Formula  Symmetry  Functional  Result
orthorhombic CsTmCoS3  Cmcm  r2SCAN+rVV10  Co rms displacement from equilibrium along a, ⟨u_a²⟩^(1/2), at 298 K 0.092 Å; root mean square displacement (RMSD) of Co along the crystallographic b axis at 298 K 0.116 Å; root mean square atomic displacement (Co, ∥ c, 298 K) 0.093 Å; S rms displacement from equilibrium along a, ⟨u_a²⟩^(1/2), at 298 K 0.094 Å; root mean square displacement (RMSD) of S along the crystallographic b axis at 298 K 0.105 Å; root mean square atomic displacement (S, ∥ c, 298 K) 0.097 Å
monoclinic KVOF4  P21/c  r2SCAN  K rms displacement from equilibrium along a, ⟨u_a²⟩^(1/2), at 298 K 0.169 Å; root mean square displacement (RMSD) of K along the crystallographic b axis at 298 K 0.164 Å; root mean square atomic displacement (K, ∥ c, 298 K) 0.174 Å; V rms displacement from equilibrium along a, ⟨u_a²⟩^(1/2), at 298 K 0.149 Å; root mean square displacement (RMSD) of V along the crystallographic b axis at 298 K 0.129 Å; root mean square atomic displacement (V, ∥ c, 298 K) 0.117 Å
monoclinic AgAuTeS3  P21/m  r2SCAN  Te rms displacement from equilibrium along a, ⟨u_a²⟩^(1/2), at 298 K 0.122 Å; root mean square displacement (RMSD) of Te along the crystallographic b axis at 298 K 0.117 Å; root mean square atomic displacement (Te, ∥ c, 298 K) 0.106 Å; S rms displacement from equilibrium along a, ⟨u_a²⟩^(1/2), at 298 K 0.130 Å; root mean square displacement (RMSD) of S along the crystallographic b axis at 298 K 0.105 Å; root mean square atomic displacement (S, ∥ c, 298 K) 0.104 Å
monoclinic La2MgSnO6  P21/c  r2SCAN  La rms displacement from equilibrium along a, ⟨u_a²⟩^(1/2), at 298 K 0.071 Å; root mean square displacement (RMSD) of La along the crystallographic b axis at 298 K 0.073 Å; root mean square atomic displacement (La, ∥ c, 298 K) 0.071 Å; Mg rms displacement from equilibrium along a, ⟨u_a²⟩^(1/2), at 298 K 0.069 Å; root mean square displacement (RMSD) of Mg along the crystallographic b axis at 298 K 0.070 Å; root mean square atomic displacement (Mg, ∥ c, 298 K) 0.068 Å
tetragonal Ba2YFe3O8  P4/mmm  r2SCAN+U  root mean square atomic displacement (Ba, ∥ c, 298 K) 0.079 Å; r.m.s. amplitude of thermal vibration of Ba transverse to the c-axis at T = 298 K 0.072 Å; root mean square atomic displacement (Y, ∥ c, 298 K) 0.071 Å; r.m.s. amplitude of thermal vibration of Y transverse to the c-axis at T = 298 K 0.067 Å; root mean square atomic displacement (Fe, ∥ c, 298 K) 0.077 Å; r.m.s. amplitude of thermal vibration of Fe transverse to the c-axis at T = 298 K 0.062 Å
orthorhombic rubidium platinocyanide  Imma  r2SCAN  Rb rms displacement from equilibrium along a, ⟨u_a²⟩^(1/2), at 298 K 0.195 Å; root mean square displacement (RMSD) of Rb along the crystallographic b axis at 298 K 0.167 Å; root mean square atomic displacement (Rb, ∥ c, 298 K) 0.179 Å; Pt rms displacement from equilibrium along a, ⟨u_a²⟩^(1/2), at 298 K 0.182 Å; root mean square displacement (RMSD) of Pt along the crystallographic b axis at 298 K 0.135 Å; root mean square atomic displacement (Pt, ∥ c, 298 K) 0.144 Å
CaRe3(OH)3S4·3H2O  P-3  r2SCAN+rVV10  root mean square atomic displacement (H, ∥ c, 298 K) 0.193 Å; r.m.s. amplitude of thermal vibration of H transverse to the c-axis at T = 298 K 0.195 Å; root mean square atomic displacement (S, ∥ c, 298 K) 0.102 Å; r.m.s. amplitude of thermal vibration of S transverse to the c-axis at T = 298 K 0.101 Å
Gd2SiO5  C2/c  r2SCAN  O rms displacement from equilibrium along a, ⟨u_a²⟩^(1/2), at 298 K 0.094 Å; root mean square displacement (RMSD) of O along the crystallographic b axis at 298 K 0.094 Å; root mean square atomic displacement (O, ∥ c, 298 K) 0.095 Å
D019 Fe3Ge  -  r2SCAN  root mean square atomic displacement (Fe, ∥ c, 298 K) 0.080 Å; r.m.s. amplitude of thermal vibration of Fe transverse to the c-axis at T = 298 K 0.079 Å; root mean square atomic displacement (Ge, ∥ c, 298 K) 0.078 Å; r.m.s. amplitude of thermal vibration of Ge transverse to the c-axis at T = 298 K 0.071 Å
kukharenkoite Ba2Ce(CO3)3F  -  r2SCAN+U  C rms displacement from equilibrium along a, ⟨u_a²⟩^(1/2), at 298 K 0.087 Å; root mean square displacement (RMSD) of C along the crystallographic b axis at 298 K 0.083 Å; root mean square atomic displacement (C, ∥ c, 298 K) 0.090 Å; O rms displacement from equilibrium along a, ⟨u_a²⟩^(1/2), at 298 K 0.108 Å; root mean square displacement (RMSD) of O along the crystallographic b axis at 298 K 0.101 Å; root mean square atomic displacement (O, ∥ c, 298 K) 0.116 Å
orthorhombic bismuth orthotantalate  Pnna  r2SCAN  O rms displacement from equilibrium along a, ⟨u_a²⟩^(1/2), at 298 K 0.088 Å; root mean square displacement (RMSD) of O along the crystallographic b axis at 298 K 0.091 Å; root mean square atomic displacement (O, ∥ c, 298 K) 0.102 Å
tetragonal Mg4As2O  I4/mmm  r2SCAN  root mean square atomic displacement (Mg, ∥ c, 298 K) 0.105 Å; r.m.s. amplitude of thermal vibration of Mg transverse to the c-axis at T = 298 K 0.108 Å; root mean square atomic displacement (As, ∥ c, 298 K) 0.077 Å; r.m.s. amplitude of thermal vibration of As transverse to the c-axis at T = 298 K 0.086 Å; root mean square atomic displacement (O, ∥ c, 298 K) 0.153 Å; r.m.s. amplitude of thermal vibration of O transverse to the c-axis at T = 298 K 0.071 Å